Calculated properties

cubic RuSrO3 (#221) / r²SCAN / elastic stiffness C11 360 GPa / elastic stiffness C12 96.0 GPa / elastic stiffness C44 76.5 GPa